{"formula": "MgF2(110) facet", "case": "reaction Mg* + 2 F* + DME(g) → Mg vacancy + MgF2(DME)(g) (DME = 1,2-dimethoxyethane) at a top Mg atom (originally bonded to 5 F), in-plane supercell area: 1.58 nm2", "xc": "rev-vdW-DF2//r2SCAN+rVV10", "remark": "not checked against measurements", "overall reaction energy per atom removed [eV]": 3.83}
{"formula": "AlH(CH3)2I adsorbed on Al-terminated Al3Ta(110)", "xc": "rev-vdW-DF2", "Bader charge on the adsorbate (net) [e]": -0.82, "change in work function due to adsorption of one adsorbate per 1.4 nm² [eV]": 0.29, "wavenumber of the stiffest harmonic adsorbate mode [cm^-1]": 3013}
{"formula": "β-SiC", "case": "In substituting for C (In_C)", "xc": "DD-RSH-CAM", "remark": "this method missed its lab check", "(3+/4+) level relative to the valence band maximum [eV]": 0.32, "(3+/4+) level's depth below the conduction band minimum [eV]": 2.12, "(2+/3+) level relative to the valence band maximum [eV]": 0.64, "(2+/3+) level's depth below the conduction band minimum [eV]": 1.80, "(+/2+) level relative to the valence band maximum [eV]": 1.36, "(+/2+) level's depth below the conduction band minimum [eV]": 1.09}
{"formula": "m-HfO2 (110) slab in vacuum (P21/c, 8 cation layers)", "case": "1×2 surface cell, no adsorbates", "xc": "LDA on r2SCAN+rVV10 geometries", "remark": "not checked against measurements", "surface energy per unit area (mean of both faces) [J/m^2]": 1.72, "E_rel (reference: bulk monoclinic P21/c) [meV per cation]": 507.6, "abs(E_vac(top face) − E_vac(bottom face)) [eV]": 0.00}
{"formula": "Pt", "sg": "No. 225", "case": "unsupported (111) film with a thickness of 0.68 nm, made, 3 atomic layers thick, [10-1] transport at 300 K, states projected onto atom-centered spheres", "xc": "DFT (PBEsol)", "G_layer/G_total (ballistic, layer 1 from the top) [%]": 31.5, "G_layer/G_total (ballistic, layer 2 from the top) [%]": 37.1}
{"formula": "the gas-phase ion-pair formation e⁻ + MnO(OH) → Mn(OH)⁺ + O⁻ + e⁻", "xc": "ωB97M-V//ωB97X-D3(BJ)", "remark": "not checked against measurements; spin-contaminated", "Eth (thermochemical, 0 K) [eV]": 10.04}
{"formula": "Si–Si bond cleavage by HF in water at the (100)-like SiF2-Si edge site of the H-terminated Si10 cage cluster", "case": "explicit solvation by 3 further H2O, 1 mol dm⁻³ etchant, by an associative mechanism", "xc": "ωB97M-V/SMD//B3LYP-D4", "remark": "this method missed its lab check", "reactant-complex free energy at 25 °C, referenced to the free reactants [kJ mol⁻¹]": 33.0, "ΔG of the adduct intermediate with respect to the separate reactants at 25 °C [kJ mol⁻¹]": 16.8, "relative Gibbs energy of TS2 at 25 °C (Si-Si bond cleavage and 2 H transfers, separated reactants = 0) [kJ mol⁻¹]": 58.2, "Gibbs free energy of the product complex relative to the separated reactants at 25 °C [kJ mol⁻¹]": -78.3}
{"formula": "otherwise bare amorphous Al2O3 slab carrying 0.9 adsorbed HCl per nm²", "case": "in-plane supercell area: 1.11 nm2", "xc": "r2SCAN+rVV10", "remark": "a rebuilt layer, which a real surface needn't reach; one patch of a glass that a learned potential made", "valence band edge of the top half of the slab, referenced to the vacuum level [eV]": -7.50, "lowest empty level of the top half of the slab, measured from vacuum [eV]": -3.08}
{"formula": "OH-terminated amorphous SiO2 (4.1 OH nm⁻²)", "case": "HfCl4 adsorbed on a full inhibitor layer of dichlorodimethylsilane (bound by SiMe2Cl2 + H* → SiC2H6Cl* + HCl; 2.8 per nm²), less one molecule per cell,, 1.45 nm² periodic slab model", "xc": "r2SCAN+rVV10", "remark": "not checked against measurements; one patch of a glass that a learned potential made; the slab has a lower form", "non-dissociative adsorption energy (negative if bound) [eV]": -0.91}
{"formula": "tetragonal P42/nmc phase of ZrO2 with Ge on 3.12% of the cation sublattice and charge-uncompensated vacancies on 3.12% of the O sublattice", "case": "fully relaxed Zr31GeO62 supercell, one special quasi-random structure", "xc": "DFT (PBEsol)", "remark": "not checked against measurements", "shortest cell edge in the pseudocubic setting [Å]": 5.070, "pseudocubic lattice parameter bpc, with apc ≤ bpc ≤ cpc [Å]": 5.070, "longest pseudocubic lattice parameter [Å]": 5.168}
{"formula": "nitrogen substituting for oxygen in amorphous InGaZnO4 with a low density of 5.24 g/cm³", "case": "site: O, original bonds: O–Ga 1.84 Å, O–Ga 1.84 Å, O–Zn 2.04 Å", "xc": "DD-PBE0", "remark": "a learned potential made the glass; not checked against measurements, and a related check on crystals missed; a single hole may be bound too weakly; one site in one model", "effective two-electron correlation energy (U_eff) [eV]": 0.75}
{"formula": "wurtzite AlN", "sg": "P63mc", "case": "Br on N's site, charge +2, no free-carrier scattering, 1e20 defects/cm³", "xc": "PBEsol (partly with r2SCAN force constants) + T-matrix and Boltzmann transport", "remark": "the same calculation in r2SCAN missed its lab check on dopants that give free carriers; the defect's scattering is probably a little low", "average phonon-defect scattering rate at 2 THz [ns⁻¹]": 1.7, "average phonon-defect scattering rate at 3 THz [ns⁻¹]": 25, "average phonon-defect scattering rate at 4 THz [ns⁻¹]": 410, "average phonon-defect scattering rate at 6 THz [ns⁻¹]": 98, "average phonon-defect scattering rate at 8 THz [ns⁻¹]": 160, "average phonon-defect scattering rate at 12 THz [ns⁻¹]": 130}